First-principles data

Formula & Space group & System & Functional & Remark & Result \\
\hline
LiInSe2 & P-4m2 & - & DFT (PBEsol) & - & atomic volume 25.7 Å³ per atom \\
MgSiSb$_{2}$ & P3m1 & - & DFT (PBEsol) & without LO-TO splitting & highest Γ-point phonon frequency 352 cm⁻¹ \\
SnMoS4 & P21/m & -0.5% biaxial strain in the (001) plane & PBE+D3(BJ) & - & d$_{max}$ from Mo to its first coordination shell 2.912 angstrom; perpendicular strain ε$_{⊥}$ along the (001) normal 0.400 % \\
Ca3NF3 & Pm-3m & - & DFT (PBEsol) & - & lowest ω$_{opt}$(Γ) (< 0 if imaginary) 140.6 cm⁻¹ \\